First-principles data

1. initially bare TiN(100), after adding 8.4 Cl per nm², one impact of a neutral 25 eV Ar atom, incidence along the surface normal, impact parameter 1.36 Å with respect to Cl at height 2.2 Å and 1.01 Å with respect to N at depth 0.3 Å, surface temperature 0 K, depth counted downward from the top host atom: r2SCAN molecular dynamics (remark: one trajectory, not a mean) kinetic energy of the slab (at 41 fs) 6.37 eV, kinetic energy of the slab (at 50.6 fs) 7.75 eV, kinetic energy of the slab (at 56.1 fs) 8.42 eV, kinetic energy of the slab (at 67.5 fs) 10.39 eV, kinetic energy of the slab (at 114.2 fs) 9.37 eV, kinetic energy of the slab (at 153.5 fs) 10.73 eV
2. clean monoclinic HfO₂(1̄11) surface, one impact of a neutral 25 eV He atom, perpendicular impact on a slab at 0 K, lateral offsets of 0.80 Å from O lying 1.2 Å below the uppermost host atom and 1.59 Å from Hf lying 1.2 Å below it, depth negative above that atom: r2SCAN molecular dynamics (remark: the total energy wasn't well conserved; one trajectory, not a mean) kinetic energy of the slab (at 319.2 fs) 8.50 eV
3. bare Al(111), one impact of a neutral 25 eV Ar atom, incident along the normal, aimed at a point 0.1 Å from the highest Al atom, on a line that passes 0.10 Å from Al at the top and 1.54 Å from Al 2.5 Å below the top, slab at 0 K, depths below the host's highest atom, negative above it: r2SCAN molecular dynamics (remark: one trajectory, not a mean) kinetic energy of the slab (at 326.1 fs) 4.27 eV
4. bare Si0.5Ge0.5(100), with buckled dimers (p(2×2)), one impact of a neutral 25 eV Ar atom, incident along the normal, on a line that passes 0.80 Å from Ge at the top and 1.81 Å from Ge 1.5 Å below the top, slab at 0 K, depths below the host's highest atom, negative above it: r2SCAN molecular dynamics (remark: one trajectory, not a mean) kinetic energy of the slab (at 520.4 fs) 5.25 eV
5. reconstructed variant of F-bearing amorphous Al₂O₃, one impact of a neutral 5 eV H atom, incidence along the surface normal, impact parameter 1.32 Å with respect to F at height 0.7 Å and 1.45 Å with respect to Al at depth 0.5 Å, surface temperature 0 K, depth counted downward from the top host atom: r2SCAN molecular dynamics (remark: one trajectory, not a mean; a learned potential made the glass) kinetic energy of the slab (at 0.3 fs) 0.00 eV, kinetic energy of the slab (at 2.3 fs) 0.00 eV, kinetic energy of the slab (at 4.4 fs) 0.00 eV, kinetic energy of the slab (at 6.4 fs) 0.00 eV, kinetic energy of the slab (at 8.6 fs) 0.02 eV, kinetic energy of the slab (at 10.8 fs) 0.05 eV
6. bare Cu(111), one impact of a neutral 25 eV Xe atom, incident along the normal, on a line that passes 0.71 Å from Cu at the top and 1.90 Å from Cu at the top, slab at 0 K, depths below the host's highest atom, negative above it: r2SCAN molecular dynamics (remark: one trajectory, not a mean) kinetic energy of the slab (at 520.6 fs) 3.28 eV
7. uncovered W(110) substrate, one impact of a neutral 75 eV Ar atom, 0° off normal, aimed 0.1 Å from the center of the most open top-layer hollow, initial line of flight 1.57 and 1.73 Å from two top W atoms, T_sub = 0 K, depth w.r.t. the uppermost host atom (+ below, − above): r2SCAN molecular dynamics (remark: one trajectory, not a mean) kinetic energy of the slab (at 319.7 fs) 22.12 eV, kinetic energy of the slab (at 362.1 fs) 18.76 eV, kinetic energy of the slab (at 698.9 fs) 16.07 eV
8. rearranged amorphous Si₃N₄ with F and NH, one impact of a neutral 5 eV H atom, perpendicular incidence, path 1.77 Å from H lying 0.7 Å above the top and 1.30 Å from N lying at the top itself, slab temperature 0 K, depths referenced to the highest host atom, positive downward: r2SCAN molecular dynamics (remark: one trajectory, not a mean; a learned potential made the glass) kinetic energy of the slab (at 77.5 fs) 0.34 eV
9. bare Si(100)-p(2×2) surface with asymmetric dimers, one impact of a neutral 25 eV H atom, target at 0 K, bombarded at normal incidence, line of incidence 1.79 Å from Si in the surface plane and 0.84 Å from Si 1.4 Å beneath it, depth zero at the highest host atom, negative on the vacuum side: r2SCAN molecular dynamics (remark: the pseudopotentials make the closest collision's repulsion too low; one trajectory, not a mean) kinetic energy of the slab (at 5.6 fs) 0.17 eV, kinetic energy of the slab (at 6.6 fs) 0.36 eV, kinetic energy of the slab (at 19.1 fs) 1.15 eV, kinetic energy of the slab (at 32.2 fs) 1.69 eV, kinetic energy of the slab (at 35.6 fs) 2.88 eV, kinetic energy of the slab (at 45.7 fs) 6.06 eV
10. bare Ge(100)-p(2×2) surface with asymmetric dimers, one impact of a neutral 15 eV Ar atom, perpendicular incidence, path 1.00 Å from one Ge lying 1.6 Å below the top and 1.57 Å from a second Ge lying 3.0 Å below the top, slab temperature 0 K, depths referenced to the highest host atom, positive downward: r2SCAN molecular dynamics (remark: one trajectory, not a mean) kinetic energy of the slab (at 44 fs) 2.66 eV, kinetic energy of the slab (at 56.1 fs) 4.23 eV, kinetic energy of the slab (at 79.5 fs) 4.31 eV, kinetic energy of the slab (at 135.7 fs) 3.63 eV, kinetic energy of the slab (at 180.7 fs) 2.04 eV, kinetic energy of the slab (at 210.6 fs) 2.15 eV
11. free monolayer of h-BN, one impact of a neutral 50 eV Ar atom, incident at 75° from the normal, on a line that passes 1.75 Å from N at the top and 1.78 Å from B at the top, slab at 0 K, depths below the host's highest atom, negative above it: r2SCAN molecular dynamics (remark: one trajectory, not a mean) kinetic energy of the slab (at 26 fs) 0.03 eV, kinetic energy of the slab (at 30.2 fs) 0.07 eV, kinetic energy of the slab (at 40.4 fs) 0.72 eV, kinetic energy of the slab (at 47.3 fs) 1.80 eV, kinetic energy of the slab (at 69.3 fs) 2.62 eV, kinetic energy of the slab (at 87 fs) 2.65 eV
12. α-cristobalite SiO2(101) with 4.9 single silanols per nm², after adding 2.5 HF per nm², one impact of a neutral 50 eV Ar atom, incident along the normal, on a line that passes 1.30 Å from O 1.1 Å below the top and 0.26 Å from Si 2.1 Å below the top, slab at 0 K, depths below the host's highest atom, negative above it: r2SCAN molecular dynamics (remark: one trajectory, not a mean) kinetic energy of the slab (at 0.8 fs) 0.00 eV, kinetic energy of the slab (at 5 fs) 0.00 eV, kinetic energy of the slab (at 9.2 fs) 0.00 eV, kinetic energy of the slab (at 13.4 fs) 0.02 eV, kinetic energy of the slab (at 17.6 fs) 0.07 eV, kinetic energy of the slab (at 21.8 fs) 0.32 eV